With DD-PBE0 on HSE06 geometries, we obtain for Fe on Si's site in 4H-SiC [P63mc] (4H polytype, charge -1, spin 5/2, on the hexagonal site of Si, about C3v symmetry, nucleus: C with 4 Si at 1.87 to 1.89 Å, 4.77 Å from the atom with the most spin, mean of 6 alike) a ¹³C isotropic hyperfine parameter a_iso of 1.89 MHz, a ¹³C anisotropic hyperfine parameter b (A∥ = a + 2b) of 0.50 MHz and a local spin population from Voronoi analysis of 0.016 electrons.